DFT results

formula, space group, case, theory, remark, result
"hydroxylated monoclinic ZrO2(001), with 7.5 bridging OH per nm²", -, "reaction O-H* + Hf(NEtMe)4 → O-Hf(NEtMe)3* + HNEtMe (first ligand exchange), 1.07 nm² cell", r²SCAN+rVV10, not checked against measurements, "E(pre-reaction complex) − E(surface) − E(gas-phase reactant) -2.37 eV; energy of the separated products relative to the separated reactants -1.56 eV; overall reaction energy at the most favourable site found (isolated reactants → isolated products) -2.79 eV; net energy change for adsorption plus surface reaction, starting from separated reactants and excluding product desorption -2.57 eV; volatile by-product desorption energy 1.01 eV"
AlMe2Cl adsorbed on β-Si3N4(0001) with 6.0 NH2 and 6.0 NH per nm², -, "coverage 0.67 per nm², intact", CCSD(T)-corrected RPA+rSE//r²SCAN+rVV10, "not checked against measurements; counts from the monomer, though the vapour can be largely dimers", binding energy to the surface (negative if bound) -1.69 eV
amorphous InGaZnO4 of low density (4.75 g/cm³), -, "O atom (bonded to 1 Ga and 2 Zn; 2.95 Å from the defect) at interstitial H (charge +1; as a hydroxyl; nearest metals Ga at 2.4 Å, Ga at 2.6 Å, Zn at 2.7 Å, Zn at 2.9 Å and In at 3.2 Å)", DFT (r2SCAN), "not checked against measurements; a learned potential made the glass; without the cell's charged background, about 0.2 eV higher per unit of positive charge; with the core hole its sign may differ", "O 1s binding energy shift without final-state effects, relative to the O average in the defect-free film -0.08 eV; defect-induced initial-state shift in the O 1s binding energy of the same atom 0.07 eV"
aqueous [Ni(HO2)(H2O)5]⁺, -, "octahedral, triplet, ligand bound by 1 O, protonated at O; ligand, in any protonation state: peroxide", ωB97M-V/SMD//B3LYP-D4 with no outer waters, -, HOMO energy level (E_HOMO) -9.081 eV; LUMO energy (may be a diffuse state) 0.497 eV; solvation free energy (continuum model) -377.0 kJ mol⁻¹; dipole moment μ about the centre of mass 10.33 D
substitutional B at a Si dangling-bond site back-bonded to three N atoms near the SiO₂/Si₃N₄ interface, -, 6.8 Å into the amorphous Si3N4 from interface 1, HISS, one site in one model; shallow levels aren't counted, "stable defect charge at EF − EV = 0, with EV that of a-Si₃N₄ 0.00 e; stable charge state with the Fermi level at the conduction band minimum of a-Si₃N₄ -2 e"
alpha-alumina, -, "Alᵢ, charge -2, spin 1/2, about C3 symmetry, nucleus: O with 3 Al at 1.75 to 1.80 Å, 2.96 Å from the atom with the most spin, mean of 3 alike", DD-PBE0 on HSE06 geometries, "the state is in doubt; the sign means little, as η is near 1", ¹⁷O NQCC -3.54 MHz
"a-SiO₂ surface, OH coverage 4.1 nm⁻²", -, "reaction O-H* + SiH2(NHtBu)2 → O-SiH2(NHtBu)* + tBuNH2 (first ligand exchange), 1.45 nm² cell", ωB97M-V//r²SCAN+rVV10 with a CCSD(T) cluster correction, r2SCAN+rVV10 missed its lab check on barriers; one patch of a glass that a learned potential made, activation energy with respect to the adsorbed reactant 0.45 eV; apparent activation energy (TS relative to the separated reactants) -0.82 eV; ΔE‡_rev (adsorbed products) 0.69 eV; effective energy barrier including the desorption step (largest climb from any state to any later state) 0.58 eV
(2×2)-O_hcp/Ru(0001) at θ_O = 0.25, -, "Si atom (in C6H18N3Si; bonded to 3 N, and to O of the surface) of reacted SiH(NMe2)3 (split into C6H18N3Si (on O) and H (on Ru)), coverage 0.99 per nm²", r²SCAN ΔSCF on r²SCAN+rVV10 geometries, "its lab check passed, but had no case like this; other products may be lower", "binding energy of the Si 2p3/2 photoemission line (zero at the Fermi level, calibrated using one measured line) 101.72 eV"
amorphous HfO₂ with 6.7×10¹⁴ OH/cm², -, "reaction butanal → C4H7O* + H* (as an enolate), 1.19 nm² cell, gas at 10 Pa", transition-state theory on ωB97M-V//r²SCAN+rVV10, "r2SCAN+rVV10 missed its lab check on sticking probabilities; a by-product's leaving isn't counted; one patch of a glass that a learned potential made; the product can fall back, so it assumes a further step that takes 1 s", "log10(net TOF / s⁻¹) at 150 °C, without competing reactions -4.6; log10(net TOF / s⁻¹) at 250 °C, without competing reactions -5.8; log10(net TOF / s⁻¹) at 350 °C, without competing reactions -7.0; log10(net TOF / s⁻¹) at 450 °C, without competing reactions -7.9"
the gas-phase dissociative electron attachment e⁻ + GaCl3(C2H4) → GaCl2(C2H4)⁻ (as loosely held pieces) + Cl, -, -, B2GP-PLYP-D3(BJ)//ωB97X-D3(BJ), not checked against measurements, thermodynamic energy threshold E_thr at 0 K 1.39 eV
diamond-cubic germanium, Fd3̄m, "interstitial zinc diffusion, path: the lowest for long-range travel, charge +2", DFT (r2SCAN), -, migration energy 0.17 eV
"In-Ga-Zn oxide (amorphous, 4:2:3 metal atomic ratio)", -, "Zn atom (bonded to 4 O; to 5 O without the defect; 2.50 Å from the defect) at interstitial H (charge +1; as a hydroxyl; nearest metals Ga at 2.4 Å, Zn at 2.5 Å, In at 2.5 Å, Zn at 2.7 Å and In at 2.7 Å)", HSE06 on r²SCAN geometries, such values missed their lab check; a learned potential made the glass, QCC C_Q for Zn-67 18.1 MHz
"Si(100)-(2×1), with one H on each dimer atom", -, "etch step (*O)(*Si)(*SiH)SiF + HF(g) → (*Si)(*SiH)SiF2···*OH (HF adding across the Si-O back bond; O inserted in one of its back bonds), 1.18 nm² cell", HSE06-D3(BJ)//r²SCAN+rVV10, r2SCAN+rVV10 missed its lab check on barriers, reaction barrier measured from the adsorbed initial state 1.22 eV; E(TS) − E(separated reactants) 0.85 eV; reverse activation energy 0.35 eV
4H-SiC, P63mc, "Ga on C's site, 4H polytype, hexagonal (h) C site, charge -1", hybrid DFT (HSE06), -, minimum principal value of the onsite force-constant tensor Φii of the gallium atom 24.9 eV/Å²; intermediate principal value of the onsite force-constant tensor Φii of the gallium atom 26.2 eV/Å²; on-site spring constant k_max of gallium in the direction of greatest stiffness 26.2 eV/Å²
surface reaction cyclo[C(CH₂CH₃)(SiCl₂)CHCHCHCH]* → cyclo[C(CH₂CH₃)(SiCl)CHCHCHCH]* + Cl* over the Si-terminated (111) plane of NiSi₂, -, -, optB88-vdW//rev-vdW-DF2, the same calculation in rev-vdW-DF2 missed its lab check, "forward barrier Ea,fwd, referenced to the adsorbed reactant 0.82 eV"
clean p(2×2)-reconstructed Si₀.₅Ge₀.₅(100) surface with asymmetric dimers, -, "surface Si atom (bonded to 2 Si and Ge, and to O of the adsorbate; 0.7 Å below the adsorbate-free surface's top heavy atom) beside intact adsorbed acetic acid, coverage 0.82 per nm²", r²SCAN on r²SCAN+rVV10 geometries, one random arrangement of the alloy, Si Bader charge (ground state) 0.35 e; Bader charge of Si with the core hole (hole charge included) -0.32 e